DFT results

crystal; system; theory; Ir–OH Wiberg bond index (min); max Wiberg BO for Ir–hydroxo bonds; lowest Ir–H2O bond order (Wiberg); maximum Ir–OH₂ Wiberg bond index
aqueous [Ir(OH)2(H2O)4]²⁺; octahedral, doublet; ωB97M-V/SMD//B3LYP-D4 with no outer waters; 0.81; 0.82; 0.31; 0.39